Simulation summary

transition-state theory on PBEsol with r2SCAN+rVV10's prefactor run on single Bi adatom at a close-packed step on vicinal Ir(100) (remark: the same calculation in r2SCAN+rVV10 missed its lab check on barriers) finished: Γ_edge per path for hops along the step foot at 25 °C = 3000 s⁻¹, Γ_edge per path for hops along the step foot at 100 °C = 180000 s⁻¹, Γ_edge per path for hops along the step foot at 250 °C = 1.9e+07 s⁻¹, Γ_edge per path for hops along the step foot at 400 °C = 2.5e+08 s⁻¹
ωB97X-D3(BJ) run on gas-phase abstraction Ni(Me-amd)2 + CH3 → Ni(CH3NC(CH3)NCH2)(Me-amd) + CH4, Me-amd: N,N'-dimethylacetamidinate finished: newly formed C–H bond distance in product 2 = 1.10 Å, Mayer's bond order for the new carbon-hydrogen bond in the second-listed product = 1.00, net charge on C in the second product from Hirshfeld population analysis = -0.17 e
r2SCAN on r2SCAN+rVV10 geometries run on hexagonal La2O3(0001) hydroxylated to 10.0 OH groups/nm², F atom (bonded to Mo; accepting an H bond from O; one of 4 alike) of intact adsorbed MoF6, θ = 0.83 nm⁻² (remark: one of several forms of this termination; the surface is metastable, as it has a lower form; a bond of the surface opens) finished: Bader atomic charge q(F) in the electronic ground state = -0.62 e, full span of initial-state F 1s XPS shifts within the set of like atoms (highest − lowest) = 0.38 eV
HSE06+D3(BJ)//r2SCAN+rVV10 run on isolated Fe adatom on H-terminated 4H-SiC(0001) (one H per topmost Si), any adsorbate–surface reaction included (remark: the same calculation in r2SCAN+rVV10 missed its lab check; it reacts with the surface, and a lower structure may well be missing) finished: E_b = E_slab + E_atom − E_slab+atom = 0.96 eV
RPBE//r2SCAN+rVV10 run on fluorinated α-Al2O3(0001) with 10.2 F/nm², reaction Al* + 3 F* + CH3COOH(g) → Al vacancy + AlF2(CH3COO)(g) + HF(g) at a top Al atom (originally bonded to 3 F and 3 O), reconstructed surface, 1.37 nm² cell (remark: r2SCAN+rVV10 missed its lab check on which materials etch; the surface has many rebuilt forms, and lower ones may exist) finished: overall reaction energy per atom removed = 2.47 eV
DFT (r2SCAN) run on non-crystalline In-Zn oxide of metal composition In:Zn = 1:5, Zn atom (bonded to 4 O; 3.90 Å from the defect) at an O vacancy holding one H (charge -1; as H on metal; the missing O was bonded to 1 In and 3 Zn; nearest metals Zn at 1.6 Å, Zn at 1.9 Å, In at 2.1 Å, Zn at 2.5 Å and Zn at 3.1 Å) (remark: not checked against measurements; a learned potential made the glass; it may ionize in a larger cell; metals trap two of the electrons, and in HSE06 such forms are almost never as stable as charge +1; without the cell's charged background, about 0.2 eV higher per unit of positive charge; with the core hole its sign may differ) finished: Zn 1s BE shift (initial state only) vs. mean Zn BE of the defect-free film = 0.22 eV, Zn 1s binding energy shift without final-state effects, relative to the same atom in the absence of the defect = -0.10 eV
HSE06 on r2SCAN geometries run on non-crystalline In-Ga oxide of metal composition In:Ga = 1:5, In atom (neighbours O at 2.06, 2.08, 2.18, 2.18 and 2.23 Å; nearest metal Ga at 3.12 Å; 1.93 Å from the defect) at an O vacancy (charge +2; the missing O was bonded to 1 In and 2 Ga; nearest metals In at 1.9 Å, Ga at 2.0 Å, Ga at 2.6 Å, Ga at 2.7 Å and In at 3.3 Å) (remark: such values missed their lab check, which had only other elements; a learned potential made the glass; includes a lasting rearrangement of the glass; the sign means little, as η is near 1) finished: ¹¹⁵In C_Q = 223 MHz, EFG tensor asymmetry = 0.95
r2SCAN+rVV10//rev-vdW-DF2 run on AlCl adlayer on Al-terminated NiAl(100), simulation cell of 1.0 nm² in the surface plane (remark: not checked against measurements) finished: integral adsorption energy per adsorbate at 8.0 nm⁻² (negative if bound) = -2.67 eV, integral adsorption energy per adsorbate at 9.0 nm⁻² (negative if bound) = -2.59 eV, integral adsorption energy per adsorbate at 10.0 nm⁻² (negative if bound) = -2.43 eV
r2SCAN+rVV10 on r2SCAN geometries run on an extra Ir atom in amorphous La2Si2O7, Fermi level at mid-gap (remark: not checked against measurements; a learned potential made the glass) finished: q of the most stable charge state = 1 e
HISS run on monoclinic HfO2 (P21/c), Ba on Hf's site next to a vacancy of O, on the O site with 3 Hf neighbours at a mean 2.08 Å, net spin 0 μB at charge +2 and 1 μB at charge +1 (remark: one charge is never the lowest (negative U); one vibration describes it poorly; the carrier changes its orbital on the way; the host also self-traps holes; such barriers missed their lab check, and real ones can be far lower) finished: classical hole capture barrier at charge +1 from the configuration coordinate diagram = 0.50 eV
BEEF-vdW on rev-vdW-DF2 geometries run on bare TiN(100), ordered monolayer of the carboxylic acid C13H23F3O2 (R-COOH → RCOO* + ½ H2, R = 12,12,12-trifluorododecyl), 3.2 molecules per nm², 2 per cell (remark: not checked against measurements) finished: reaction energy per molecule relative to the uncoated surface and gas-phase molecules (negative = favorable) = -2.84 eV, surface work function prior to functionalisation = 3.14 eV
DFT (r2SCAN) run on a-Ga2O3, Ga atom (bonded to 4 O at 1.83 to 1.85 Å), undefected host, quenched structure no. 8 (remark: such values missed their lab check; a learned potential made the glass) finished: gallium-71 quadrupolar coupling C_Q = 14.8 MHz, EFG tensor asymmetry = 0.55
r2SCAN+rVV10 run on hydroxylated wz-ZnO(0001) (5.6 μ-OH nm⁻²), surface O atom (bonded to H and Zn, and to Zr of the adsorbate; donating an H bond to O; 0.6 Å above the adsorbate-free surface's top heavy atom) beside the adsorbed product of the step O-H* + ZrCp(NMe2)3 → O-Zr(C5H5)(NMe2)2* + HNMe2, θ = 0.92 nm⁻² (remark: the slab has an unscreened polarization field; the product may have lower forms) finished: d_O-H = 1.02 Å, d_O-Zn = 1.98 Å, r(O_surf–Zr_ads) = 2.06 Å, d(H···O) of the donated H-bond = 1.59 Å
DFT (r2SCAN) run on an extra Au atom in amorphous Hf41Si11N48, relaxed from the largest voids, mean over sites (remark: a learned potential made the glass) finished: net Bader charge on Au at the saddle point of the lowest-barrier jump = -1.37 e, Bader volume of Au at the transition state of the easiest hop = 27.4 Å³, magnetic moment of Au at the saddle point of the lowest-barrier hop = 0 Bohr magnetons, distance from Au to its nearest atom at the easiest hop's saddle = 2.46 Å
RPBE on rescaled r2SCAN geometries run on cubic platinum dialuminide (Fm-3m, cubic), Cl at a vacancy trap on the Pt sublattice (remark: not checked against measurements; the lowest interstitial has a host atom off its site, which may take a high barrier to reach; in the undisturbed crystal it would dissolve less, bind to vacancies much more strongly and perhaps move faster) finished: log₁₀ c_v for 50% Cl trapping at 100 °C (c_v in vacancies per host atom) = -28.1, log₁₀ c_v for 50% Cl trapping at 400 °C (c_v in vacancies per host atom) = -15.7, log₁₀ c_v for 50% Cl trapping at 800 °C (c_v in vacancies per host atom) = -9.9
LAK on r2SCAN geometries run on amorphous InGaZnO_x (In/Ga/Zn molar ratio 5/1/6), Zn atom (bonded to 4 O; 2.24 Å from the defect) at an O vacancy (charge +2; the missing O was bonded to 1 In and 3 Zn; nearest metals Zn at 2.2 Å, In at 2.3 Å, Zn at 2.3 Å, Zn at 2.9 Å and Zn at 3.7 Å) (remark: such values missed their lab check; a learned potential made the glass; includes a lasting rearrangement of the glass) finished: C_Q(⁶⁷Zn) = -8.0 MHz
DFT (r2SCAN) run on amorphous InGaZnO_x (In/Ga/Zn molar ratio 2/1/1), O atom (bonded to 1 In, 1 Ga and 1 Zn at 1.81 to 2.05 Å), undefected host, quenched structure no. 8 (remark: such values missed their lab check; a learned potential made the glass) finished: ¹⁷O quadrupolar coupling constant C_Q = 4.49 MHz, EFG tensor asymmetry = 0.68
r2SCAN+rVV10 run on shorted capacitor with a tetragonal BaTiO3 (001) ferroelectric layer (P4mm) on SrRuO3(001) with SrO termination and under Pt(001), 17 cation planes thick, ending in TiO2, cubic perovskite SrRuO3 and fcc Pt strained to fit the film, abrupt single-domain model (remark: not checked against measurements) finished: lower principal strain of the bottom electrode to fit the film (positive if tensile) = 1.2 %, higher principal strain of the bottom electrode to fit the film (positive if tensile) = 1.2 %, lower principal strain of the top electrode to fit the film (positive if tensile) = 0.8 %, higher principal strain of the top electrode to fit the film (positive if tensile) = 0.8 %
DFT (r2SCAN) run on non-crystalline In-Zn oxide of metal composition In:Zn = 5:1, Zn atom (bonded to 4 O; 3.72 Å from the defect) at an O vacancy holding one H (charge +1; as H on metal; the missing O was bonded to 4 In; nearest metals In at 2.0 Å, In at 2.3 Å, In at 2.5 Å, In at 2.9 Å and Zn at 3.4 Å) (remark: such values missed their lab check; a learned potential made the glass) finished: C_Q(⁶⁷Zn) = -22.3 MHz, EFG tensor asymmetry = 0.59
DFT (r2SCAN) run on cubic boron monoarsenide (F-43m, cubic), O interstitial at the B-core 90° Shockley partial dislocation, Burgers vector 1/6⟨112⟩, line along ⟨110⟩, glide plane (111), core structure: glide set, with the double-period reconstruction, one defect per 13.5 Å of line finished: d_min(O–X) in bulk, X = any neighboring atom, charge state 0 = 1.38 Å, net charge on the oxygen atom from Löwdin population analysis, for the bulk defect with total charge 0 = -0.59 e, V_rel in bulk (charge state 0) = 12.5 Å³
DFT (r2SCAN) run on R3m-phase InGaZnO4 doped on the Ga site at V/(V + Ga) = 11.1 at.% (1.4×10²¹ V atoms/cm³), Ga–Zn layer-segregated crystal, periodically repeated neutral dopant, fixed undoped r2SCAN cell, mirror-only (m) site (remark: not checked against measurements; the cell's shape limits the site symmetry; another form is close in energy, and other methods may prefer it) finished: average distance from V to its nearest neighbors = 1.958 Å, shortest nearest-neighbour bond length at the vanadium atom = 1.918 Å, maximum V–ligand bond length = 2.077 Å, off-site displacement of the vanadium atom = 0.06 Å, mean undoped-host bond length at the substitution site = 1.932 Å
HISS run on zinc-blende SiGe, Sb–vacancy complex (SbSi–VSi), ordered compound, not a random alloy, M_tot(q = +1) = 0 μB, M_tot(q = 0) = 1 μB (remark: the same atoms are lower as another defect; a lower electronic state was found; the spin is unsure; such barriers missed their lab check, and real ones can be far lower) finished: nonradiative electron capture barrier in the Marcus approximation, charge state +1 before capture = 1.23 eV, Marcus activation energy for hole capture by the defect in charge state 0 = 0.11 eV
r2SCAN molecular dynamics run on Si(111) surface terminated by one H per top-layer Si, after replacement of 5.2 per nm² of the H by Cl, one impact of a neutral 50 eV Ar atom, normal impact, in-plane distance from the aim point 1.16 Å for Cl (height 2.0 Å) and 1.16 Å for Si (depth 0.1 Å), sample at 0 K, depths referenced to the topmost host atom, negative outward (remark: one trajectory, not a mean) finished: projectile d_NN (t = 0.8 fs) = 3.66 Å, projectile d_NN (t = 5 fs) = 3.05 Å, projectile d_NN (t = 9.2 fs) = 2.46 Å, projectile d_NN (t = 13.5 fs) = 1.94 Å, projectile d_NN (t = 18.1 fs) = 1.63 Å, projectile d_NN (t = 19.1 fs) = 1.62 Å
rev-vdW-DF2 run on Rh_Si in RhSi(011) (MnP type, Si termination, depth 2.6 Å), b < a < c setting finished: vertical position of Rh above the clean surface's outermost atoms = -2.32 Å, shift of Rh from its lattice site = 0.30 Å, Rh–Si nearest-neighbour distance = 2.40 Å, distance d(Rh–Rh) to the nearest Rh = 2.60 Å, Bader effective charge of Rh = -0.40 e, maximum displacement of the host atoms = 0.52 Å